r2SCAN+SOC + Boltzmann transport with a constant relaxation time run on Re3As7 (space group Im-3m), r2SCAN structure (remark: the same calculation in r2SCAN missed its lab check on Hall coefficients for a constant mean free path; the mean Hall coefficient's sign depends on the scattering that is assumed) finished: normal Hall coefficient at 295 K (low field, negative for n-type conduction) = -28.5 ×10⁻¹⁰ m³/C
harmonic transition-state theory on RPBE//rev-vdW-DF2 run on reaction Rh(Me-amd)(CO)2* → Rh(CH3NC(CH2)NCH3)(CO)2* + H* on Si-terminated MnP-type RhSi(011) (axes b < a < c), Me-amd: N,N'-dimethylacetamidinate finished: decadic logarithm of the forward rate coefficient in s⁻¹ at 200 °C = -2.5, decadic logarithm of the forward rate coefficient in s⁻¹ at 300 °C = -0.1, decadic logarithm of the forward rate coefficient in s⁻¹ at 400 °C = 1.6, common logarithm of the rate constant of the back reaction in s⁻¹ per site, at 300 °C and unit coverages = 3.1, log10 of the fraction of gas-phase collisions with the surface that lead to reaction at 300 °C = -6.4